## ordered ZnSe$_{0.6}$Te$_{0.4}$ in R3m, (11$\bar{2}$0) surface plane, 4.1 Å thick film
vdW-DF results
calculated energy gap: 2.83 eV

## In7GaP6As2 in P3m1, Sn substituting for In (site 7 of 7), 1 in 21
PET-OMat-S (machine-learned potential) results
substitution energy: 0.64 eV

## Sc$_2$ZrAl$_5$ in I4/mmm
DFT (LDA) results
DOS within ~0.4 eV of E$_F$: 0.520 states/eV per atom

## NpS2 in P4/nmm, Sb substituting for S (5-fold site), 6.25% Sb
DFT-HSE06 results
total spin moment per cell: 27.96 Bohr magnetons
largest atomic spin magnetic moment: 3.542 Bohr magnetons

## Pd$_2$AuSnSb in P3m1, Pb substituting for Sn, 1 of 6 replaced
DFT-PBEsol results
DOS within ~0.4 eV of E$_F$: 0.399 states/eV per atom

## AgGeTaO5 in C2/c, neutral H interstitial, 32-atom cell
DFT-r2SCAN results
calculated largest energy gap near the Fermi level: 2.703 eV
calculated energy gap between occupied and unoccupied states: 0.000 eV

## ordered In$_{0.8}$Al$_{0.2}$P$_{0.2}$As$_{0.8}$ in I$\bar{4}$m2
PET-MAD-S 1.6 (machine-learned potential) results
bulk modulus K: 60 GPa

## CuF$_3$ (copper trifluoride), neutral Cu vacancy in a sheet, 32-atom supercell
DFT-PBEsol results
CBM depth below vacuum: 8.92 eV

## SbGaTe$_3$ in P2$_1$/m, 2D form, layer count 1
HSEsol results
CBM depth below vacuum: 4.44 eV

## V2MoAl in P42/mmc, Ta substituting for Mo, 1 in 8
DFT-HSE06 results
remark: doubtful: the cell isn't fully relaxed
substitution energy: 0.33 eV

## NbCo$_2$Cu in Fm$\bar{3}$m, Au substituting for Cu, 1 of 8 replaced
WC results
DOS within ~0.4 eV of E$_F$: 0.641 states/eV per atom

## Ti$_2$SiMoC$_4$ in P3m1, neutral Mo vacancy (site 1 of 2), 48-atom cell, μ$_i$ = μ$_i$(pure element)
DFT-HSE06 results
remark: doubtful: it includes the strain energy of another functional's geometry
formation energy: 2.21 eV